Simulation summary

According to PBEsol on HSE06 geometries, B_{Ga}-V_{Ga} in GaAs (charge 0, spin 3/2, about Cs symmetry, nucleus: As with 4 Ga at 2.45 to 2.47 Å, 7.27 Å from the atom with the most spin, mean of 2 alike) (remark: the ground state is unsure; not a gapped ground state in this method; rough, as it's sensitive to the k-mesh) has a ⁷⁵As nuclear quadrupole coupling constant of 18.8 MHz.